DFT results

O substituting for N in a TiN(111)/monoclinic HfO2(001)/TiN(111) stack, 0.8 Å from the electrode's outer plane at interface 1, at a site bonded to 6 Ti, 6.3×10¹³ per cm²
functional: LAK
remark: one site in one model; the defect moves or rebonds away from this site; not checked against measurements
formation energy at the electrode's Fermi level (against O2 molecules and N2 molecules): -1.38 eV

N on O's site in a stack of amorphous ZrO2 between TiN(001) electrodes, d = 2.1 Å from the electrode's outermost plane, interface 1, 1 Ti + 3 Zr coordination, 8.6×10¹³ cm^-2
functional: GGA-PBEsol
remark: one site in one model; includes another atom's leaving its site; includes a wider rearrangement of the stack; not checked against measurements
formation energy at the electrode's Fermi level (against N2 molecules and O2 molecules): 1.69 eV